Calculated properties

compound, system, functional, remark, lattice thermal conductivity at 300 K for a defect concentration of 1 × 10¹⁷ cm⁻³ [W/(m·K)], phonon thermal conductivity at 300 K and a defect density of 1 × 10¹⁸ cm⁻³ [W/(m·K)], phonon thermal conductivity at 300 K and a defect density of 1 × 10¹⁹ cm⁻³ [W/(m·K)], lattice contribution to the thermal conductivity at 300 K with 1 × 10²⁰ defects per cm³ [W/(m·K)], κ_L at 300 K with 1 × 10²¹ defects/cm³ [W/(m·K)]
sphalerite ZnSe, "boron incorporated on the zinc sublattice, defects of charge +1, ignoring scattering from mobile carriers", r2SCAN + T-matrix and Boltzmann transport, this method missed its lab check on dopants that give free carriers; the defect's scattering is probably a little low, 18.2, 18.1, 17.5, 14.3, 7.92